First-principles data

With PBE, we obtain for SnF2 (P41212) (-1% biaxial strain in the (110) plane) an E_strained − E_unstrained of 0.345 meV/atom and a ⟨σ∥⟩ (tension positive) of -0.283 GPa.
With SevenNet-0 (machine-learned potential), we obtain for Tl3SbS3 (R3m) (+2.25% axial strain along [11-20] at fixed cross-section) an E_strained − E_unstrained of 0.392 meV/atom and a uniaxial stress (tension positive) of 0.202 GPa.
With PET-OMat-S+D3(BJ) (machine-learned potential), we obtain for vanadium(II) chloride (C2/m) (+1.5% [010]/[001] shear strain) (remark: doubtful: it relaxed to a cell whose proportions differ from the given one's by over 8%) an E_strained − E_unstrained of 0.091 meV/atom and a σ_shear of 0.096 GPa.
With RPBE, we obtain for SnCSi6 (P-42m) ([001] axis strained uniaxially by +2.25%) an E_strained − E_unstrained of 3.145 meV/atom and a uniaxial stress (tension positive) of 2.412 GPa.
Calculations on strontium stannate (Imma) (+0.75% biaxial strain parallel to (001)) with rigid-ion Morse (force field) yield an E_strained − E_unstrained of 1.332 meV/atom and a ⟨σ∥⟩ (tension positive) of 2.097 GPa.
With PET-MAD-S 1.6 (machine-learned potential), we obtain for ordered Hf0.4Zr0.6N (R-3m) (-1.5% biaxial strain parallel to (0001)) an E_strained − E_unstrained of 6.053 meV/atom and a ⟨σ∥⟩ (tension positive) of -5.462 GPa.
With LDA, we obtain for ordered Si0.125Ge0.875 (Amm2) (+3.6% [100]/[010] shear strain) an E_strained − E_unstrained of 3.781 meV/atom and a σ_shear of 1.563 GPa.
With LDA, we obtain for GeSi4C4Sn (Imm2) (+1% biaxial strain in the (001) plane) (remark: doubtful) an E_strained − E_unstrained of 2.354 meV/atom.
Calculations on β-tridymite silica (+0.8% biaxial strain parallel to (10-10)) with non-SCC DFTB (tight binding) yield an E_strained − E_unstrained of 1.564 meV/atom and a ⟨σ∥⟩ (tension positive) of 1.931 GPa.
Calculations on AlGa2As3 (P3m1) (-1.5% biaxial strain parallel to (0001)) with GFN1-xTB (tight binding) yield an E_strained − E_unstrained of 4.065 meV/atom and a ⟨σ∥⟩ (tension positive) of -1.948 GPa.
Calculations on rutile GeO2 (P42/mnm) (-4.5% uniaxial strain along [001]) with PET-OMAD-S (machine-learned potential) yield an E_strained − E_unstrained of 27.14 meV/atom and a uniaxial stress (tension positive) of -20.94 GPa.
Calculations on TaTiC2 (C2/m) ([001] axis strained uniaxially by +1.5%) with PET-OMAD-S (machine-learned potential) yield an E_strained − E_unstrained of 2.577 meV/atom and a uniaxial stress (tension positive) of 5.420 GPa.